{"formula": "gas-phase dissociative ionization e⁻ + Se(iPr)2 → Se(iPr) + iPr⁺ + 2 e⁻", "xc": "r2SCAN-D4//ωB97X-D3(BJ)", "remark": "not checked against measurements", "thermochemical threshold energy at 0 K [eV]": 9.74}
{"formula": "monoclinic arsenic telluride", "case": "point defect C_i", "xc": "r2SCAN+rVV10 with HSE06 band edges", "remark": "a further charge may be stable; a charge may not be stable; a lower state may be missing; this method missed its lab check", "highest stable charge [e]": 4}
{"formula": "SiH3F(ads) → SiH2F(ads) + H(ads) on the Rh(111) surface", "xc": "r2SCAN+rVV10//rev-vdW-DF2", "remark": "the same calculation in rev-vdW-DF2 missed its lab check; it probably has a faster way to split; no saddle was found on the path; the slab's lower magnetic state isn't used; a reactant or product has no intact minimum; further bonds break past the saddle", "energy of the proposed path's top relative to the gas-phase reactant [eV]": -0.19}
{"formula": "the reaction MoCl2* → MoCl* + Cl* on Mo(110)", "xc": "harmonic transition-state theory on RPBE//rev-vdW-DF2", "log10 of the forward rate constant in s⁻¹ (200 °C)": 7.7, "log10 of the forward rate constant in s⁻¹ (300 °C)": 8.6, "log10 of the forward rate constant in s⁻¹ (400 °C)": 9.2, "log10 of the backward rate constant in s⁻¹ (300 °C, per site at unit coverages)": 9.5}